ceria (CeO2), Na interstitial | HSE06 (remark: this charge state isn't settled) | Na–O nearest-neighbour bond length for charge +1 2.35 Å | Na–O nearest-neighbour bond length for charge 0 2.37 Å
Ga5 Pd13 (C2/m), crystal structure from r²SCAN, cell edges b, c, a in order of increasing length | PBEsol + Boltzmann transport with a constant mean free path (remark: not checked against measurements) | relative resistivity change in a transverse magnetic field (orbital effect, averaged over three axes, B times mean free path of 100 T nm) 3.7 % | relative resistivity change in a transverse magnetic field (orbital effect, averaged over three axes, B times mean free path of 1000 T nm) 80 % | relative resistivity change from orbital motion in a longitudinal magnetic field, averaged over three axes at Bℓ = 100 T nm 1.9 % | relative resistivity change from orbital motion in a longitudinal magnetic field, averaged over three axes at Bℓ = 1000 T nm 31 %
W (Im-3m) | r2SCAN (remark: not checked against measurements) | ρ₀λ product (constant mean free path approximation) 8.88 ×10⁻¹⁶ Ω m²
Sn on Ga's site with added H near the interface of amorphous SiO2 on amorphous InGaZnO4, 0.2 Å into the amorphous InGaZnO4 from interface 1 | HISS (remark: one site in one model; shallow levels aren't counted) | q for E_VBM ≤ E_F ≤ E_CBM in a-InGaZnO4 2 e
adsorbate-free NiO(100), reaction Ni(HCOO)* + HCOOH(g) → Ni(HCOO)2* + H* (on O) at a top Ni atom (originally bonded to 5 O), simulation cell with a 1.38 nm² cross-section parallel to the surface | ωB97M-V//r2SCAN+rVV10 (remark: not checked against measurements) | ΔE_rxn for the ligand-uptake step -0.66 eV
bare Rh(111), O atom (bonded to C, and to Rh of the surface) of intact adsorbed HCOOH, coverage 1.01 per nm² | PBEsol ΔSCF on r2SCAN+rVV10 geometries (remark: not checked against measurements; at best metastable, as a reacted form is lower) | O 1s binding energy shift relative to O bonded to C in gas-phase HCOOH (work function of the adsorbate-free surface added) -1.44 eV
SiH2(NH2)-NHSiH3(aq), before reaction begins at the bond denoted by the dash | B3LYP-D4/C-PCM | Si–N(leaving group) distance 1.726 Å
gaseous ZrMe4, name: tetramethylzirconium | ωB97M-V without VV10//ωB97X-D3(BJ) | permanent dipole moment 0.00 D
a free-standing (111) film of 5 cation layers cut from polar orthorhombic (Pca21) ZrO2, polar axis c, with 3 H2O taken up on each face per 46 Å² cell | LDA on r2SCAN+rVV10 geometries (remark: not checked against measurements; includes the effect of the field from its faces' net charge) | slab energy in excess of the bulk crystal and free H2O at 0 K, divided by the total area of both surfaces -0.192 J/m^2 | formation energy relative to monoclinic P21/c bulk and gas-phase H2O at 0 K -14.8 meV per cation
amorphous In-Zn oxide (In:Zn = 1:3), O atom (bonded to 2 In and 2 Zn; 3.27 Å from the defect) at interstitial H (charge -1; as H on metal; nearest metals Zn at 1.7 Å, Zn at 1.7 Å, Zn at 2.9 Å, In at 2.9 Å and Zn at 3.1 Å) | HSE06 on r2SCAN geometries (remark: such values missed their lab check; a learned potential made the glass; usually not the lowest form at this charge) | ¹⁷O C_Q 3.23 MHz
SiMeCl3 adsorbed on bare Cu(111), coverage 1.14 per nm², reacted: split into SiCH3Cl2 (on Cu) and Cl (on Cu), 1 Si-Cl bond opened | r2SCAN+rVV10 (remark: this method missed its lab check; other products may be lower) | reactive adsorption energy from the gas (negative if exothermic) -1.31 eV
electron-attachment-induced PH3 loss from gas-phase GaCl2(PH3) giving GaCl2⁻ | PBE0-D3(BJ)//ωB97X-D3(BJ) (remark: not checked against measurements) | thermochemical threshold E_th(0 K) -2.47 eV
bare (100) face of TiN vs. amorphous Al2O3 with 7.2 OH per nm², initial uptake of tricarbonyl(cycloheptatriene)molybdenum after the inhibitor (dimethylamino)trimethylsilane (100 Pa; a full layer wherever it stays), gas-phase precursor at a pressure of 10 Pa | transition-state theory on optB88-vdW//r2SCAN+rVV10 (no better than guessing on published processes) (remark: r2SCAN+rVV10 missed its lab check on sticking probabilities; first steps on ideal surfaces, not a film's selectivity; one patch of a glass that a learned potential made; the slab has a lower form; this approach missed its lab check on selectivity) | log10 of the uptake rate ratio, TiN(100) versus Al2O3, 150 °C 23.0
Hf(NEtMe)4 adsorbed on hydroxylated hexagonal La2O3(0001), with 10.0 OH per nm², coverage 0.83 per nm², intact | ωB97M-V//r2SCAN+rVV10 (remark: not checked against measurements; one of several forms of this termination; the surface is metastable, as it has a lower form; a bond of the surface opens) | energy of adsorption, negative when adsorption is favorable -1.91 eV
the gas-phase dissociation Al(O2CH)⁻ (rearranged) → Al⁻ + O2CH | ωB97M-V//ωB97X-D3(BJ) (remark: not checked against measurements; the ion is at best metastable) | energy change on dissociation at 0 K 5.16 eV
4H-SiC(0001), with one H on each top Si atom, after adsorbing 24.4 O per nm², simulation cell with a 0.98 nm² cross-section parallel to the surface | rev-vdW-DF2//r2SCAN+rVV10 (remark: a rebuilt layer, which a real surface needn't reach; on the hexagonally stacked one of this polytype's two terraces; r2SCAN+rVV10 missed its lab check on level shifts) | modification-induced vacuum level shift, measured against the potential deep inside the slab -0.43 eV
silicon–ruthenium neutral-atom pair in isolation, lowest-lying state found, taken as positive with the positive pole at Ru | scalar-relativistic r2SCAN | dipole moment at R = 0.2 Å -0.81 D | dipole moment at R = 0.25 Å -1.93 D | dipole moment at R = 0.3 Å -2.83 D | dipole moment at R = 0.35 Å -3.61 D | dipole moment at R = 0.4 Å -1.79 D | dipole moment at R = 0.45 Å -1.73 D
amorphous SiO2 with an amorphous HfO2 overlayer, O atom (bonded to 1 H at 0.98 Å and 2 Si at 1.77 to 1.78 Å; bonded to the added H; 5.8 Å into the amorphous SiO2 from the interface) at interstitial H (charge +1; 5.7 Å into the amorphous SiO2 from the interface) in a stack | HSE06 ΔSCF (remark: atoms' shifts narrowly missed their lab check; one small model of the interface; includes this model's interface dipole) | core-level shift (CLS) of O 1s from its mean binding energy inside the pristine (defect-free) amorphous HfO2 5.38 eV
gas-phase dissociative electron attachment e⁻ + InH2(NEtMe) → InH(NEtMe) + H⁻ | PBE0-D3(BJ)//ωB97X-D3(BJ) (remark: not checked against measurements) | thermochemical threshold E_th(0 K) 2.32 eV
Fe substitutional at the W site of freestanding single-layer 2H-WSe2 | HSE06 (remark: r2SCAN+rVV10 and HSE06 give different structures; such sites, shapes and spins missed their lab check) | d(Fe–Se) to the nearest neighbour at q = 0 2.55 Å | Fe Bader charge, charge state 0 1.02 e
clean (100) surface of TiN, full inhibitor layer of trimethoxy(propyl)silane (bound by Si(nPr)(OMe)3 → SiC5H13O2* + CH3O*), grafting density 1.7 molecules/nm², 1.78 nm² simulation cell | rev-vdW-DF2//r2SCAN+rVV10 (remark: r2SCAN+rVV10 missed its lab check on layers' densities and losses; its electronic state is in doubt) | mean ΔE_rxn per molecule -1.53 eV | reaction energy for refilling the vacancy left by the most weakly bound molecule -1.38 eV
amorphous Si3N4 with surface densities of 4.3 NH2 and 4.3 NH per nm², reaction N-H* + Ru(EtCp)(NC4H4) → N-Ru(EtCp)* + pyrrole (Ru(EtCp)(NC4H4) = (ethylcyclopentadienyl)(pyrrolyl)ruthenium), 1.16 nm² surface unit cell, gas-phase pressure of 10 Pa | transition-state theory on HSE06-D3(BJ)//r2SCAN+rVV10 (remark: not checked against measurements; its edge-sharing tetrahedra may be unusually reactive; one patch of a glass that a learned potential made; the slab has a lower form) | Arrhenius activation energy for product desorption into the gas phase at 250 °C 1.16 eV | log10 k_des (k_des in s⁻¹) for the gaseous product at 250 °C 7.5
InGaZnO4 (amorphous), O atom (bonded to 2 Ga and 1 Zn; 3.16 Å from the defect) at interstitial H (charge -1; as a hydroxyl; nearest metals Zn at 2.4 Å, Zn at 2.6 Å, In at 2.8 Å, In at 2.8 Å and In at 2.9 Å) | r2SCAN (remark: such values missed their lab check; a learned potential made the glass; it may ionize in a larger cell; metals trap two of the electrons, and in HSE06 such forms are almost never as stable as charge +1; the sign means little, as η is near 1) | ¹⁷O C_Q 5.32 MHz | EFG asymmetry parameter η 0.94
the gas-phase ion-pair formation e⁻ + TeHBr → TeH⁺ + Br⁻ + e⁻ | B2GP-PLYP-D3(BJ)//ωB97X-D3(BJ) (remark: not checked against measurements) | thermochemical threshold E_th(0 K) 7.74 eV
krypton–rubidium neutral-atom pair in isolation, lowest electronic state found, relative to the separated-atom limit | scalar-relativistic CCSD(T) (remark: not checked against measurements) | two-body interaction energy at 0.7 Å separation 677.8 eV | two-body interaction energy at 0.8 Å separation 426.6 eV | two-body interaction energy at 0.9 Å separation 284.3 eV | two-body interaction energy at 1 Å separation 195.1 eV | two-body interaction energy at 1.1 Å separation 136.0 eV | two-body interaction energy at 1.2 Å separation 96.53 eV
clean monoclinic WO3(001), ordered monolayer of the thiol C18H38S (R-SH → RS* + H*, R = octadecyl, H* on a surface anion) | optB88-vdW on rev-vdW-DF2 geometries (remark: not checked against measurements; a small difference, which magnifies errors; at one density or more, protons moved, so the layer isn't quite the equation's product) | ΔE_rxn per additional molecule for a coverage change from 1.84 to 3.69 nm⁻² (exothermic if negative) -3.2 eV
RuAl (CsCl-type) Σ7(321)[-111] STGB with Cl substituted for Al, boundary loaded with 1.0 solute atoms per nm² | r2SCAN | nearest-neighbor Cl-Ru distance (shortest) 2.31 Å | nearest-neighbor Cl-Al distance (shortest) 2.74 Å | Bader charge q_B of the Cl impurity -0.61 e | extra boundary-normal displacement of the grains compared with the clean boundary (positive = expansion) 0.03 Å
molybdenum–bismuth neutral-atom pair in isolation, lowest electronic state found, classical scattering, repulsive part of the potential, vs. center-of-mass energy | scalar-relativistic PBE0 (remark: not checked against measurements) | diffusion cross section at 100 eV 5.91 Å² | diffusion cross section at 300 eV 3.74 Å² | diffusion cross section at 1000 eV 2.12 Å² | diffusion cross section at 3000 eV 1.18 Å²
wurtzite Al0.75Sc0.25N:Zr with 6.25% cation-site substitution and 2.08% of cation sites vacant for charge compensation, (0001) film, biaxial strain ε = -1%, one quasi-random cation arrangement in an Al32Sc12Zr3N48 cell | r2SCAN+rVV10 (remark: not checked against measurements) | c-axis longitudinal speed of sound under open-circuit conditions 8.88 km/s
gaseous PtO3, name: platinum trioxide | r2SCAN-D4//ωB97X-D3(BJ) (remark: the double hybrid and the other functionals disagree) | first adiabatic ionization energy 10.89 eV
the reaction SiBr2Cl* → SiBr2* + Cl* on Si-terminated tetragonal MoSi2(112) | RPBE//rev-vdW-DF2 (remark: not checked against measurements) | energy of reaction with all species adsorbed separately -0.20 eV
AlN(10-10), outermost Al atoms each bonded to one NH2, outermost N atoms each bonded to one H, reaction N-H* + AlCl3 → N-AlCl2* + HCl (first ligand exchange), cell cross-section 0.93 nm² parallel to the surface | HSE06-D3(BJ)//r2SCAN+rVV10 (remark: r2SCAN+rVV10 missed its lab check on barriers) | barrier height referenced to the adsorbed state 0.71 eV | ΔE‡ measured from the infinitely separated reactants -1.97 eV | barrier for the back reaction of the adsorbed products 0.49 eV | overall barrier height, largest energy difference between any state and a later, higher one, counting desorption 1.49 eV